Calculations on a (1 1 0)-oriented surface of CsCl-type YRh with r2SCAN meta-GGA yield a work function of 3.59 eV.

With r²SCAN+rVV10 with HSE06 band edges, we obtain for monolayer ZrNCl on Nb2CS2 (remark: this method failed a lab check: a barrier's change between two contacts, against spectra) an n-type SBH of 1.06 eV and a p-type SBH of 1.82 eV.